First-principles data

NiCu2Al3 (P-3m1, No. 164)
functional: rSCAN
remark: doubtful: it includes the strain energy of another functional's geometry
ΔEf: -0.4 eV atom⁻¹

RuCu5 (Cmmm)
functional: DFT (PBEsol)
Debye temperature from elastic constants: 351.9 K

CuHg2BS4 (I-4, No. 82)
functional: DFT (PBEsol)
cell volume per atom: 19 Å³ per atom

ZrZnIn (P6_3/mmc, No. 194)
functional: r2SCAN+rVV10
ΔEf: -0.2 eV atom⁻¹

layered perovskite Rb2MgF4
functional: DFT-LDA
remark: doubtful: it includes the strain energy of another functional's geometry
ΔEf: -3.4 eV atom⁻¹

ZnCu3O4 (Pmm2)
functional: rVV10
remark: doubtful
cell volume per atom: 11 Å³ per atom

BaRh2Ga (R-3m)
functional: rev-vdW-DF2
cell volume per atom: 24 Å³ per atom

MgZrZn2 (Amm2, No. 38)
functional: DFT (PBEsol)
calculated VBM–CBM gap: 0.0 eV

AgZnPO4 (I-4, No. 82), (001) biaxial strain, ε = -1.6%
functional: DFT (PBEsol)
static dielectric constant κ: 7

HfPtNiZn (F-43m, No. 216)
functional: r2SCAN meta-GGA
remark: without LO-TO splitting
highest phonon wavenumber at q = 0 (without LO–TO splitting): 167 cm⁻¹

PtRhAl2 (I-4m2)
functional: DFT-LDA
density of states within about 0.2 eV of the Fermi energy: 0.421 states/eV per atom
Fermi-surface average of vF: 5.631 10⁵ m/s

NiCuAl (Cmcm, No. 63), (010) biaxial strain, ε = -2.4%
functional: PET-OMat-S (machine-learned potential)
cell volume per atom: 12 Å³ per atom

B2PAs (P-4m2), at 16 GPa
functional: DFT (PBEsol)
frequency of the lowest Γ-point optical mode (negative values denote imaginary frequencies): 239.3 cm⁻¹

SnSi7 (I-42m, No. 121), (001) biaxial strain, ε = -3%
functional: HSE03
calculated minimum direct energy gap: 1.105 eV

Cd4Hg2S4TeSe (P1, No. 1)
functional: r2SCAN meta-GGA
cell volume per atom: 28 Å³ per atom

CdZn3Se2Te2 (R3m, No. 160), +1.5% [11-20] uniaxial strain
functional: PET-OMat-S (machine-learned potential)
remark: without LO-TO splitting
highest phonon wavenumber at q = 0 (without LO–TO splitting): 210 cm⁻¹